First-principles data

the reaction Ir(MeCp)(cod)* → Ir(MeCp)* + cod* on Ir(211) precovered with 7.7 NH per nm² (1.82 nm² cell, cod: 1,5-cyclooctadiene) was studied in harmonic transition-state theory on RPBE//rev-vdW-DF2 (remark: DFT didn't follow the whole path; may be too fast, as any rise to the separated fragments isn't counted), where its log10 of the reaction probability per collision from the gas (300 °C, if the layer doesn't block it) equals -27.4.

Within HSE06, substitutional silver (AgC) in diamond (C) (charge 0, spin 3/2, about Td symmetry, nucleus: C with 4 C at 1.54 to 1.56 Å, 2.96 Å from the atom with the most spin, mean of 12 alike) is found to have an isotropic ¹³C hyperfine coupling a of 3.66 MHz, an axial ¹³C hyperfine coupling b (A∥ = a + 2b) of -0.41 MHz, a net spin on the atom (in its Voronoi cell) of 0.015 electrons, a net s spin on the atom (in its PAW sphere) of 0.002 electrons and a net p spin on the atom (in its PAW sphere) of 0.010 electrons.

Rh on Ti's site in tetragonal SrTiO3 (space group I4/mcm) (charge +1, spin 1, about C1 symmetry, nucleus: Rh with 6 O at 1.86 to 1.99 Å, part of the defect and with the most spin) was studied in DD-PBE0 on HSE06 geometries (remark: some of the distortion may be the host's own), where its net spin on the atom (in its Voronoi cell) equals 1.104 electrons.

Within r2SCAN, substitutional Mo on an Si site at the coincidence interface between tetragonal MoSi₂(110) and O-terminated α-quartz SiO₂(0001) (1.59 nm² per antisite atom, 9:7 surface unit cells, rotation angle 19°, misfit strains of 4.4% and 4% taken up by SiO₂) (remark: not checked against measurements; an idealized interface, with no sites tried inside the SiO2; the partner has distorted; the fracture surfaces are metastable; the conductor would break within itself first; the bare oxygen-rich face may have a lower form) is found to have a free-surface segregation energy from a substitutional site in bulk MoSi2 (negative if bound) (antisite atom on the MoSi2 fracture surface) of -3.14 eV.